Compound	Space group	Case	Functional	Remark	Result
Rh5Fe	P4/mmm	at 15 GPa	LDA	not the ground state	net magnetization 0.2 Bohr magnetons per atom
Ti7Mo6	R-3m	-0.75% biaxial strain in the (0001) plane	PBEsol	-	volume per atom 16 Å^3/atom
BaSiO3	P212121	-	rSCAN	-	calculated band gap 5.3 eV
cubic NaCrF$_6$	Fm$\bar{3}$m	-	PET-OMat-S (machine-learned potential)	without LO-TO splitting	highest Γ-point phonon frequency 646 cm^-1